A Ga atom (bonded to 5 O at 1.87 to 2.12 Å) (the lower in coupling of 2 such) in amorphous oxide of In and Ga in the atomic ratio 1:2 (defect-free, melt-quenched sample 3) was studied in LAK on r2SCAN geometries (remark: such values missed their lab check; a learned potential made the glass), where its ⁷¹Ga C_Q equals -14.5 MHz.

A Ga atom (bonded to 5 O at 1.91 to 2.04 Å) in amorphous In-Ga-Zn oxide (In:Ga:Zn = 1:4:1) (defect-free, quenched sample 3) was studied in r2SCAN with semicore states (remark: such values missed their lab check; a learned potential made the glass), where its ⁷¹Ga C_Q equals 17.1 MHz.

A Ga atom (bonded to 5 O; 3.46 Å from the defect) at an O vacancy holding one H (charge +1; as H on metal; the missing O was bonded to 1 In and 2 Ga; nearest metals Ga at 1.7 Å, Ga at 1.8 Å, In at 2.6 Å, Ga at 3.3 Å and In at 3.7 Å) in amorphous oxide of In and Ga in the atomic ratio 1:5 was studied in LAK on r2SCAN geometries (remark: such values missed their lab check; a learned potential made the glass), where its ⁷¹Ga C_Q equals -17.3 MHz.

A Ga atom (bonded to 4 O at 1.81 to 1.88 Å) (the 3rd highest in coupling of 3 such) in amorphous oxide of Ga and Zn in the atomic ratio 5:1 (defect-free, melt-quenched sample 5) was studied in LAK on r2SCAN geometries (remark: such values missed their lab check; a learned potential made the glass), where its ⁷¹Ga C_Q equals 16.1 MHz.

A Ga atom (bonded to 4 O at 1.83 to 1.92 Å) in amorphous oxide of Ga and Zn in the atomic ratio 2:1 (defect-free, melt-quenched sample 5) was studied in LAK on r2SCAN geometries (remark: such values missed their lab check; a learned potential made the glass), where its ⁷¹Ga C_Q equals -24.5 MHz.

A Ga atom (bonded to 4 O; 3.52 Å from the defect) at an O vacancy (charge 0; the missing O was bonded to 2 Ga and 1 Zn; nearest metals Ga at 0.9 Å, Ga at 2.0 Å, Zn at 2.2 Å, Zn at 2.9 Å and Ga at 3.2 Å) in amorphous In-Ga-Zn oxide (In:Ga:Zn = 2:3:1) was studied in LAK on r2SCAN geometries (remark: such values missed their lab check; a learned potential made the glass; includes a lasting rearrangement of the glass), where its ⁷¹Ga C_Q equals 18.8 MHz.

A Ga atom (bonded to 4 O; 3.25 Å from the defect) at an O vacancy (charge 0; the missing O was bonded to 2 Ga and 1 Zn; nearest metals Ga at 1.2 Å, Ga at 1.6 Å, Zn at 2.1 Å, Zn at 2.8 Å and Ga at 3.2 Å) in amorphous oxide of Ga and Zn in the atomic ratio 1:1 was studied in r²SCAN (remark: such values missed their lab check; a learned potential made the glass), where its ⁷¹Ga C_Q equals 15.5 MHz and its EFG tensor asymmetry equals 0.88.

Within HSE06 on r2SCAN geometries, a Ga atom (bonded to 4 O; 3.01 Å from the defect) at interstitial H (charge +1; as a hydroxyl; nearest metals Ga at 2.4 Å, Ga at 2.4 Å, Ga at 2.8 Å, Ga at 3.0 Å and Ga at 3.3 Å) in amorphous Ga2O3 (remark: such values missed their lab check; a learned potential made the glass) is found to have a ⁷¹Ga C_Q of 33.8 MHz.

Within LAK on r2SCAN geometries, a Ga atom (bonded to 4 O; 3.75 Å from the defect) at an O vacancy holding one H (charge -1; as H on metal; the missing O was bonded to 2 In and 2 Zn; nearest metals In at 1.4 Å, In at 2.3 Å, Zn at 2.4 Å, Zn at 3.1 Å and Zn at 3.1 Å) in amorphous indium gallium zinc oxide with an atomic ratio of In:Ga:Zn = 2:1:3 (remark: such values missed their lab check; a learned potential made the glass; it may ionize in a larger cell; metals trap two of the electrons, and in HSE06 such forms are almost never as stable as charge +1; the sign means little, as η is near 1) is found to have a ⁷¹Ga C_Q of -8.7 MHz.